Computed values

We ran PBEsol on CaCsBrCl₂ [P4/mbm] and found that its bulk modulus K is 24 GPa.

When GaZn₂MgCa [I-4m2] is calculated with SG4, the average volume per atom is 20.0 Å³ per atom.

We ran HSE06 on TaBaN₃ [Cmcm] and found that its directionally averaged hole effective mass (harmonic mean) is 0.761 m0 and its maximum zone-centre phonon frequency ω_max of the modelled cell is 1191 cm-1.

We ran MACE-MPA-0 (machine-learned potential) on Cs3Rb3Au4I2 [C2/m] and found that its average volume per atom is 49.1 Å³ per atom.

When Sn₂LaKO₆ [Imm2] is calculated with PBEsol, the lowest q = 0 optical phonon frequency ν_opt (minus sign if imaginary) is -94.64 cm-1, the average ε_∞ is 4.772 and the n_∞ (orientational average) is 2.184.

When FeTeSe [Pmn2₁] is calculated with LDA (remark: doubtful: the gap is so narrow that the bands may be crossed or inverted), the calculated minimum vertical band gap is 0.552 eV.

When AlN [F-43m] ((001)-plane biaxial strain: +2%, cell clamped out of plane) is calculated with r²SCAN, the mean NN distance is 1.916 Å, the minimum first-shell distance around Al is 1.916 Å and the distance from aluminum to the furthest atom in its first coordination sphere is 1.916 Å.

We ran PET-OMat-S (machine-learned potential) on Rh₂TaMg [I4/mmm] and found that its lowest q = 0 optical phonon frequency ν_opt (minus sign if imaginary) is 131.8 cm-1.